DFT results

Within r2SCAN+SOC, the tetragonal Pd4Te (001) surface (space group P-421c) (5.7 Å film) (remark: doubtful: it includes the strain energy of another functional's geometry) is found to have an E_surf of 1.18 J/m².
the monoclinic InAg4Au (100) surface (space group C2/m) (13.0 Å film) was studied in r2SCAN+SOC (remark: doubtful: it includes the strain energy of another functional's geometry), where its E_surf equals 0.94 J/m².
The (11-20) surface of Ca2Mg2Cu (space group R-3m) (7.8 Å film) was studied in SevenNet-0 (machine-learned potential), where its E_surf equals 0.43 J/m².
Within PBEsol+D3(BJ), the (100) surface of SrTeF6 (space group C2/m) (8.9 Å film) (remark: doubtful: it includes the strain energy of another functional's geometry) is found to have an E_surf of 0.23 J/m².
the tetragonal Co3TaTi2 (101) surface (space group P4/mmm) (5.5 Å film) was studied in HSE (remark: doubtful: it includes the strain energy of another functional's geometry), where its E_surf equals 2.55 J/m².
Within rMS-RPBEl, the monoclinic Sn3GeSe4 (110) surface (space group P2/c) (10.5 Å film) (remark: doubtful: it includes the strain energy of another functional's geometry) is found to have an E_surf of 0.08 J/m².
Within r2SCAN+SOC, the rhombohedral AgPd4 (10-11) surface (space group R-3m) (4.8 Å film) (remark: doubtful: it includes the strain energy of another functional's geometry) is found to have an E_surf of 1.63 J/m².
Within GGA-PBEsol, the (101) surface of Mn2B (space group I4/mcm) (6.3 Å film) (remark: doubtful) is found to have an E_surf of 3.99 J/m².
the trigonal Co5Fe (10-10) surface (space group P-3m1) (6.8 Å film) was studied in r²SCAN (remark: doubtful: it includes the strain energy of another functional's geometry), where its E_surf equals 3.02 J/m².
Within PET-OMat-S (machine-learned potential), the orthorhombic GaY2Te (001) surface (space group Cmcm) (4.1 Å film) is found to have an E_surf of 0.89 J/m².
the orthorhombic HgCdSSe (100) surface (space group Pmn21) (8.5 Å film) was studied in PET-OMAD-S (machine-learned potential), where its E_surf equals 0.24 J/m².
Within r²SCAN, the monoclinic FrSeO2F (010) surface (space group P21/m) (16.5 Å film) (remark: doubtful: the cell isn't fully relaxed) is found to have an E_surf of 0.20 J/m².